DFT results

We ran rev-vdW-DF2//r²SCAN+rVV10 on the reaction Ge-O-H* + Ti(OMe)4 → Ge-O-Ti(OMe)3* + MeOH (next cycle's ligand exchange; following O-H* + GeCl4 → O-GeCl3* + HCl and then O-GeCl3* + H2O → O-GeCl2(OH)* + HCl and then O-GeCl2(OH)* + H2O → O-GeCl(OH)2* + HCl and then O-GeCl(OH)2* + H2O → O-Ge(OH)3* + HCl; the grafted Ge is bonded to one O of the surface) on α-cristobalite SiO2(101) with 4.9 single silanols per nm² (1.63 nm² cell) (remark: r2SCAN+rVV10 missed its lab check on barriers) and found that its energy barrier relative to the adsorbed reactants is 0.52 eV, its energy of the activated complex with the isolated reactants taken as zero is -0.81 eV, its Ea,rev (from adsorbed products) is 0.46 eV and its overall energy barrier including desorption (largest rise from any state to a subsequent one) is 0.69 eV.